{"compound": "OH-terminated α-cristobalite SiO2(101), 4.9 single SiOH/nm²", "system": "reaction O-SiHCl2* + O3 → O-SiCl2(OOOH)* (oxidant's insertion; following O-H* + SiHCl3 → O-SiHCl2* + HCl; the grafted Si is bonded to one O of the surface), 1.63 nm² cell", "method": "transition-state theory on ωB97M-V//r2SCAN+rVV10", "remark": "not checked against measurements; one determinant describes ozone poorly", "lg(k/s⁻¹), adsorbed state → TS, at 300 °C": 5.3, "lg(k/s⁻¹), adsorbed state → TS, at 400 °C": 6.3}